Within PBEsol, gold replacing hafnium (Au_{Hf}) in monoclinic hafnia (charge -3, Au relaxed off the site, like an interstitial beside a vacancy) is found to have an Au–O distance (5th nearest O among the neighbors of Au and of its original site) of 3.10 Å, an Au–O bond-stretching force constant (5th closest O atom among the neighbours of Au and of its original site) of 0.2 eV/Å², an Au–O distance (6th nearest O among the neighbors of Au and of its original site) of 3.22 Å, an Au–O bond-stretching force constant (6th closest O atom among the neighbours of Au and of its original site) of -0.3 eV/Å², an Au–O distance (7th nearest O among the neighbors of Au and of its original site) of 3.52 Å and an Au–O bond-stretching force constant (7th closest O atom among the neighbours of Au and of its original site) of -0.2 eV/Å².
a single W adatom at a close-packed step of Nb(110) was studied in r²SCAN+rVV10 (remark: this method missed its lab check on barriers; the adatom is metastable, as it's lower once it enters or rearranges the surface; the program warned about an electronic state; the slab's magnetism may be an artefact), where its hopping activation energy on the upper side of the step, on the terrace equals 0.490 eV, its hopping barrier for interlayer transport down the step, measured from the upper-edge site equals 2.007 eV, its additional step-edge barrier for hopping down, taken as descent saddle energy minus terrace saddle energy equals 1.307 eV, its exchange barrier for interlayer transport down the step, measured from the upper-edge site equals 0.069 eV and its Schwoebel barrier for exchange at the step edge (descent saddle less terrace saddle) equals -0.631 eV.
the reaction Cu(CF2C(O)CHC(CF3)O)* → Cu* + CF2C(O)CHC(CF3)O* on Al/Cu-terminated η2-CuAl(001) (axes b < c < a) was studied in harmonic transition-state theory on r²SCAN+rVV10//rev-vdW-DF2 (remark: the same calculation in rev-vdW-DF2 missed its lab check on barriers; DFT didn't follow the whole path), where its log₁₀ of the forward rate constant k_f (s⁻¹) at 200 °C equals 3.9, its log₁₀ of the forward rate constant k_f (s⁻¹) at 300 °C equals 5.5, its log₁₀ of the forward rate constant k_f (s⁻¹) at 400 °C equals 6.6 and its log10 of the reverse reaction rate per site in s⁻¹ at unit coverages and 300 °C equals 5.6.
A Ga atom (bonded to 6 O; to 5 O without the defect; 2.56 Å from the defect) at interstitial H (charge +1; as a hydroxyl; nearest metals Zn at 2.3 Å, Ga at 2.5 Å, Ga at 2.6 Å, In at 2.6 Å and In at 2.9 Å) in amorphous indium gallium zinc oxide with an atomic ratio of In:Ga:Zn = 2:1:3 was studied in r2SCAN (remark: not checked against measurements; a learned potential made the glass; without the cell's charged background, about 0.2 eV higher per unit of positive charge; with the core hole its sign may differ), where its initial-state Ga 1s core-level binding energy shift relative to the Ga average in the defect-free film equals 0.07 eV and its Ga 1s BE shift (initial state only, same atom, defective minus pristine) equals 0.27 eV.
Within CCSD(T) with measured sublimation enthalpies, the reaction MoF5(g) + 5 Al(CH3)3(g) → Mo(s) + 5 Al(CH3)2F(g) + 5/2 C2H6(g) is found to have a 298 K reaction enthalpy of -9.68 eV.
Within r²SCAN+rVV10, initially clean m-ZrO2(001) with 2.8 HCl/nm² adsorbed (rearranged structure) (1.07 nm² cell) (remark: a rebuilt layer, which a real surface needn't reach; from a provisional projection) is found to have an initial-state average ICOHP of the back bonds to Zr left unbroken, for surface O that gains 1 added H neighbours of -6.40 eV and a final-state average ICOHP of the unbroken back bonds to Zr of surface O atoms having 1 added H neighbors of -4.04 eV.
Within r²SCAN molecular dynamics, the recoil ejection of Al from the surface of clean Al(110) surface after addition of 1.1 O/nm² (kick along the outward normal to the Al atom, which has 6 Al-Al and 1 Al-O bonds to the surface and lies 0.43 Å below the highest atom, 0.90 nm² cell at 0 K, one trajectory after a recoil of 5.551 eV) is found to have a mag. moment on the Al (atomic spheres, 73.67 fs) of 0.00 μB, a mag. moment on the Al (atomic spheres, 91.44 fs) of 0.10 μB and a mag. moment on the Al (atomic spheres, 112.44 fs) of 0.11 μB.
Within HSE06, an oxygen–sulfur defect pair (O_{N}–S_{N}) in gallium nitride (GaN) (net spin 1 μB at charge +1 and 0 μB at charge 0) (remark: one charge is never the lowest (negative U); the pair isn't bound at some charges; one vibration describes it poorly; from an extrapolated curve; such values missed their lab check) is found to have a Huang–Rhys factor in charge state 0, starting from the geometry of charge state +1 of 30.
The iridium interstitial (Ir_{i}) in β-silicon nitride (charge -2, spin 1/2, about C3h symmetry, nucleus: N with 3 Si at 1.73 to 1.79 Å, 2.57 Å from the atom with the most spin, mean of 3 alike) was studied in HSE06 (remark: this charge is never the stable one), where its ¹⁴N isotropic hyperfine coupling constant equals 11.7 MHz, its dipolar hyperfine coupling T of ¹⁴N (A∥ = A_iso + 2T) equals 3.69 MHz, its ¹⁴N NQCC equals -1.38 MHz, its electric field gradient asymmetry parameter equals 0.28, its net spin within the atom's Voronoi cell equals 0.068 electrons and its integrated s spin density inside the atomic PAW sphere equals 0.005 electrons.
Within LDA, rocksalt Al0.75Sc0.25N co-doped with 4.17% Ca on the cation sublattice and 4.17% O on the anion sublattice (stress-free, one quasi-random Al34Sc12Ca2N46O2 cell) (remark: not checked against measurements) is found to have a lattice parameter a of 4.171 Å.
Within LDA on r²SCAN+rVV10 geometries, a shorted capacitor of wurtzite AlN (0001) between Pt(111) electrodes (8 cation planes thick, fcc Pt strained to fit the film, abrupt single-domain model, with 2/3 N added for each outermost cation at its top interface) (remark: not checked against measurements; an electrode reconstructed) is found to have an interface-averaged electron Schottky barrier in the up-polarized state minus that in the down-polarized state of -0.22 eV and a [E(P↑) − E(P↓)]/A of -1.20 J/m².
electron-impact dissociative attachment of TaCl3Br2 gas forming TaCl3Br and Br⁻ was studied in CCSD(T)//ωB97X-D3(BJ) (remark: not checked against measurements), where its thermodynamic energy threshold E_thr at 0 K equals -0.37 eV.
An In atom (bonded to 6 O at 2.10 to 2.30 Å) in amorphous In-Zn oxide (In:Zn = 1:3) (defect-free, quenched sample 5) was studied in LAK on r²SCAN geometries (remark: such values missed their lab check, which had only other elements; a learned potential made the glass), where its QCC C_Q for In-115 equals 151 MHz.
the RhClI2 + HI → RhI3 + HCl TS (protolysis, gas phase) (singlet path) was studied in ωB97X-D3(BJ), where its imaginary-mode wavenumber (magnitude) equals 557 1/cm and its overall charge on the first reactant's atoms by Hirshfeld (stockholder) partitioning equals -0.31 e.
cyclo[CCCHCHCHCH] on the Si/Ti-terminated C54 TiSi2(131) surface (a < b < c setting) was studied in r²SCAN+rVV10//rev-vdW-DF2 (remark: the same calculation in rev-vdW-DF2 missed its lab check), where its formation energy with CH4(g) and H2(g) as reference states equals 6.59 eV.
the reactant complex of the gas-phase abstraction Ru(C2H5)Cp(CO)2 + O → Ru(CH3CH)Cp(CO)2 + OH (triplet) was studied in PBE0-D3(BJ)//ωB97X-D3(BJ) (remark: not checked against measurements), where its relative enthalpy ΔH at 298 K (isolated reactants taken as zero) equals -34.4 kJ mol⁻¹.